## a-InGaZnO (In:Ga:Zn = 4:2:3), O atom (neighbours Zn at 1.89 Å (which has 4 O), In at 2.04 Å (5 O), In at 2.05 Å (5 O)), defect-free, melt-quenched sample 3, broadened by 1 eV, energy scale aligned to the experimental peak of ZnO
LAK with a full core hole on r²SCAN geometries results
remark: not checked against measurements; a learned potential made the glass
σ_peak (O K-edge absorption, 1st of 4 peaks): 0.76 Mb
O K-edge XANES peak height (absolute cross section, 2nd of 4 peaks): 0.84 Mb
photoabsorption cross-section σ at the 3rd of 4 O K-edge peaks: 0.69 Mb
oxygen K-edge X-ray absorption cross section at peak 4 of 4: 0.36 Mb

## initially unpassivated TiN(100) with oxygen adsorbed to an areal density of 16.8 atoms/nm², 0.71 nm² surface cell
r²SCAN+rVV10 results
remark: a rebuilt layer, which a real surface needn't reach; the slab may be too thin
mean Bader charge before the modification, lifted surface Ti bonded to 4 O of the added atoms: 1.84 e
post-modification mean Bader charge, lifted surface Ti bonded to 4 added O: 2.18 e
d_avg of uncleaved titanium–nitrogen back bonds before the surface is modified (surface Ti subsequently raised and coordinated by 4 added O): 2.116 Å
mean bond length after surface treatment for the retained back bonds to nitrogen of a lifted surface titanium atom binding 4 added O: 1.908 Å

## Si(100)-(2×1):F with one F per dimer atom, etch step (*Si)2SiF2 + HCl(g) → (*Si)SiClF2 + *SiH (HCl breaking the Si-Si back bond; once the site has reacted with 1 F2), 1.18 nm² surface cell
HSE06-D3(BJ)//r²SCAN+rVV10 results
remark: not checked against measurements
adsorption energy ΔE_ads of the unreacted species (more negative = more strongly bound): -0.19 eV
ΔE (separated reactants → product): -0.68 eV

## hafnium oxide (HfO2) (P21/c, no. 14), baddeleyite cell with a < b < c and monoclinic angle 100°, strained equibiaxially in tension in (001), out-of-plane dimension free to relax
PBEsol results
remark: not checked against measurements; the crystal gives way abruptly
ideal biaxial strength (first maximum of the true stress): 19.7 GPa
in-plane equibiaxial strain ΔL/L0 at the stress peak: 6 %